Computed values

| crystal | space group | method | calculated band gap [eV] |
|---|---|---|---|
| YRhMoO6 | Pna21 | HSE06 | 1.97 |
| monoclinic Ti2TaC3 | C2/m | r2SCAN | 0.00 |
| orthorhombic K4SiSe2S2 | P2_12_12 | HSE06 | 3.53 |
| monoclinic Y5Nb2O12 | C2/m | r2SCAN | 0.90 |